Simulation summary

Q: What does r2SCAN give for the Ca_Ga-Ge_Ga complex in wurtzite GaN (charge 0, atom: Ca with 4 N at 2.22 to 2.25 Å, part of the defect)?
A: The Bader charge of Ca (ground state) is 1.43 e.

Task: estimate the r2SCAN result for the F_O-H_i complex in zircon (O4SiZr) (charge 0, C1 symmetry, local vibrational mode: the highest of 4, mainly a stretch of Si-H).
Answer: share of the mode's kinetic energy (on the defect's H) 0.97, share of the mode's kinetic energy (on a Si 1.46 Å from the defect's H) 0.03 and angle of the motion from the c axis (for the defect's H) 73 degrees

Task: estimate the ωB97M-V/SMD//B3LYP-D4 result for the rupture of the Si–N linkage of Si(NHSiH3)2F-NHSiH3, a molecular model of silicon nitride, by HF together with H3PO4 in aqueous medium (associative mechanism, 3 additional explicit waters, preformed etchant complex at 1 mol/L) (remark: this method missed its lab check; in ωB97M-V/SMD it lies below a neighboring minimum, so is no barrier from that side).
Answer: Gibbs energy of the fourth transition state relative to the separated reactants (2 H transfers, 25 °C) -14.9 kJ/mol

Q: What does r²SCAN ΔSCF on HSE06 geometries give for an O atom (bonded to 2 Si at 1.63 to 1.64 Å with an angle of 151°; 2.0 Å from the defect's centre; 0.1 Å into the Si from the Si/SiO2 interface at the channel's lower face) at a Si dangling bond (backed by two Si and one O) with added F (charge 0; at the Si/SiO2 interface at the channel's lower face) in a stack of HfO2/SiO2/Si(001) stack (model 2) (remark: atoms' shifts narrowly missed their lab check; one small model of the interface)?
A: The core-level O 1s binding-energy shift (relative to the same atom without the defect) is 0.16 eV.

Q: What does HISS give for V_Ga near the interface of Al2SiO5 with the (0001) face of GaN (0.8 Å into GaN from interface 1, Ga-polarity (0001) face of GaN touching Al2SiO5, 3 bonds to N and 1 to O) (remark: one site in one model; shallow levels aren't counted; the defect moves or rebonds away from this site; includes a wider rearrangement of the stack; a broken-symmetry spin state)?
A: The stable charge with the Fermi level at the VBM of GaN is 4 e and the stable charge with the Fermi level at the CBM of GaN is -3 e.

Task: estimate the B3LYP-D4/C-PCM result for the fourth transition state in the aqueous cleavage of the Si-N bond of Si(NHSiH3)F2-NHSiH3 (a cluster model of silicon nitride) by HF2⁻ with NH4⁺ (3 further explicit waters, etchant at 1 mol/L, its parts already together, associative path; at this point: Si-N breaks).
Answer: Si-N distance (bond to the leaving group) 2.870 Å and magnitude of the imaginary frequency 66 cm-1

Q: What does rev-vdW-DF2 give for an ordered monolayer of the sulfonic acid C18H38O3S (R-SO3H → RSO3* + H*, R = octadecyl, H* on a surface anion) on clean β-Ga2O3 (010) surface (molecules packed at 1.46 per nm², 1 to a cell) (remark: not checked against measurements; the uncoated surface has a lower, rebuilt form)?
A: The reaction energy per molecule (from the uncoated surface and the gas, negative if favourable) is -4.65 eV and the reaction energy per area (from the uncoated surface and the gas, negative if favourable) is -6.8 eV/nm².

Task: estimate the optB88-vdW//rev-vdW-DF2 result for H2 adsorbed on Si-terminated TaSi2(10-12) precovered with 9.2 Cl per nm² (1.53 nm² cell) (remark: the same calculation in rev-vdW-DF2 missed its lab check on clean surfaces; the surface itself rearranges; the layer rearranges into a lower form than its reference; may include a further rebuilding of the surface; the layer is metastable).
Answer: adsorption energy (negative if bound) -0.08 eV and change in adsorption energy from the clean surface (positive if weaker) 0.00 eV

Q: What does harmonic transition-state theory on optB88-vdW//rev-vdW-DF2 give for CHOH(ads) → HCO(ads) + H(ads) on the Rh(100) surface (remark: the same calculation in rev-vdW-DF2 missed its lab check on barriers; further bonds break past the saddle)?
A: The log10 of the forward rate constant in s⁻¹ (200 °C) is 9.1, the log10 of the forward rate constant in s⁻¹ (300 °C) is 9.8, the log10 of the forward rate constant in s⁻¹ (400 °C) is 10.3 and the log10 of the backward rate constant in s⁻¹ (300 °C, per site at unit coverages) is 3.3.

Q: What does PW6B95-D3(BJ)//ωB97X-D3(BJ) give for gaseous Ni(CH3CH(CH3)O)(acac) (acac: acetylacetonate) (remark: the singlet is spin-contaminated, so the true gap may be twice this)?
A: The energy of the singlet relative to the triplet is 30.0 kJ/mol.

Task: estimate the PBEsol result for an isolated Ni adatom on Ag(111) under 3% biaxial compressive strain (remark: the same calculation in r2SCAN+rVV10 missed its lab check on metal adatoms).
Answer: adsorption energy from the free atom (negative if bound) -3.008 eV

Q: What does HSE06 give for the Nb_Hf-H_i complex in baddeleyite-type HfO2 (charge +1, spin 1/2, about C1 symmetry, nucleus: Hf with 7 O at 2.04 to 2.24 Å, 3.52 Å from the atom with the most spin)?
A: The net spin on the atom (in its Voronoi cell) is 0.003 electrons and the net d spin on the atom (in its PAW sphere) is 0.002 electrons.

Q: What does RPBE at r²SCAN's lattice give for the Sc_Si-O_i complex in 4H-CSi [P6_3mc, hexagonal] (4H polytype, charge -3, Cs symmetry, atom: the defect's O, with 3 Si and 1 Sc as neighbours)?
A: The single-atom (Einstein) wavenumber (stiffest axis, with all other atoms held) is 651 cm-1.

Task: estimate the rev-vdW-DF2 result for NiCl2* + Si* -> NiCl* + SiCl* on Ni (111) (remark: this method puts whole depositions too far uphill).
Answer: reaction energy (each species adsorbed separately) 0.13 eV

Task: estimate the HSE06+D3(BJ) result for the O-centered Hf₂O dangling bond near the monolayer WS2–amorphous HfO2 interface after H addition (at a depth of 1.2 Å in amorphous HfO2 from interface 2) (remark: one site in one model; a lower structure may be missing; not checked against measurements).
Answer: binding energy (positive if bound) relative to a free H atom (charge 0 before and after) 5.10 eV, binding energy (positive if bound) relative to a free H atom (Fermi level at mid-gap of monolayer WS2) 3.89 eV and binding energy (positive if bound) relative to a free H atom (Fermi level at the CBM of monolayer WS2) 2.86 eV

Task: estimate the r2SCAN result for an O vacancy in the near-interface region of SiO2 on strained Si0.75Ge0.25(110) (matched to Si) (in a-SiO2, 3.4 Å from interface 2, site bonded to 2 Si, E_F at the Si0.75Ge0.25 VBM, referenced to molecular O2) (remark: one site in one model; its rebonding leaves an atom further out short of a bond; not checked against measurements).
Answer: formation energy (charge +2) 6.58 eV